Simulation summary

crystal	symmetry	system	method	remark	surface energy [J/m2]
Ta-W compound Ta$_{8}$W	I4/mmm, no. 139	(100) surface, 4.9 Å film	HSE06	doubtful: it includes the strain energy of another functional's geometry	2.7